Simulation summary

crystal	case	functional	remark	work function of the uncoated surface [eV]
(111) face of bare gold	ordered monolayer of the thiol C6HF5S (R-SH → RS* + ½ H2, R = pentafluorophenyl), grafting density 2.75 molecules/nm², 1 per simulation cell	BEEF-vdW on rev-vdW-DF2 geometries	not checked against measurements; without the herringbone reconstruction	5.37